Simulation summary

## (0001) surface of β-Si₃N₄ terminated by NH₂ (6.0 nm⁻²) and NH (6.0 nm⁻²), etch step (*N)2(*NH)SiF + HF(g) → (*N)2SiF2···*NH2 (HF adding across the Si-N back bond (to *NH); biaxially strained by -2%), simulation cell of 1.44 nm²
transition-state theory on rev-vdW-DF2//r2SCAN+rVV10 results
remark: r2SCAN+rVV10 missed its lab check on barriers; a lower path may exist
log10 of the rate of crossing the barrier in s⁻¹ (from the gas at 1 Torr, per free site, 25 °C): -10.8
log10 of the rate of crossing the barrier in s⁻¹ (from the gas at 1 Torr, per free site, 250 °C): -5.2
log10 of the rate of crossing the barrier in s⁻¹ (from the gas at 1 Torr, per free site, 600 °C): -2.2
log10 of the rate constant of crossing the barrier in s⁻¹ (from the adsorbed state, 25 °C): -8.4
log10 of the rate constant of crossing the barrier in s⁻¹ (from the adsorbed state, 250 °C): 0.2
log10 of the rate constant of crossing the barrier in s⁻¹ (from the adsorbed state, 600 °C): 4.7